We ran binary-encounter-Bethe (BEB) theory on G0W0 levels//ωB97X-D3(BJ) on gaseous LaEt2(OH) (name: diethyl(hydroxo)lanthanum) (remark: not checked against measurements) and found that its 8 eV total electron ionisation (EI) cross-section is 0.175 Å², its 10 eV total electron ionisation (EI) cross-section is 1.24 Å², its 12 eV total electron ionisation (EI) cross-section is 2.44 Å², its 15 eV total electron ionisation (EI) cross-section is 5.03 Å², its 20 eV total electron ionisation (EI) cross-section is 9.69 Å² and its 30 eV total electron ionisation (EI) cross-section is 16.0 Å².